{"compound": "gas-phase dissociative electron attachment e⁻ + SiEtCl → SiCl + C2H5⁻", "method": "ωB97M-V//ωB97X-D3(BJ)", "remark": "not checked against measurements", "reaction threshold energy from thermochemistry at 0 K [eV]": 3.26}
{"compound": "reaction Al(Me-amd)I2* → AlI2* + Me-amd* on Al-terminated θ-CuAl2(001)", "system": "Me-amd: N,N'-dimethylacetamidinate", "method": "r2SCAN+rVV10//rev-vdW-DF2", "remark": "the same calculation in rev-vdW-DF2 missed its lab check; only an estimate, as no saddle converged", "ETS − EIS, with the adsorbed reactant as initial state [eV]": 0.72, "ETS − E(gas-phase reactant) [eV]": -1.60}
{"compound": "the reaction HCOOH* → CHOH* + O* on Mo(110) precovered with 2.3 (Cp) per nm²", "system": "1.75 nm² cell", "method": "optB88-vdW//rev-vdW-DF2", "remark": "the same calculation in rev-vdW-DF2 missed its lab check on clean surfaces' barriers; the barrier may be too high, as the path starts above the reactants' lowest state; the clean surface's cell may differ in width", "transition-state energy relative to that on the clean surface, both referenced to the gas phase [eV]": 0.12}
{"compound": "monoclinic zirconium oxide", "system": "Te substitutional on O (TeO), on the O site with 3 Zr neighbours at a mean 2.09 Å, net spin 0 μB at charge 0 and 1 μB at charge -1", "method": "HISS", "remark": "such values missed their lab check", "relaxation energy in charge state 0, from the equilibrium geometry of charge state -1 [eV]": 0.95, "Huang-Rhys parameter for charge state 0, from the relaxed geometry of charge state -1": 20, "ħΩ (charge 0, 0/-1 configuration coordinate) [meV]": 39, "ħΩ (charge -1, 0/-1 configuration coordinate) [meV]": 36}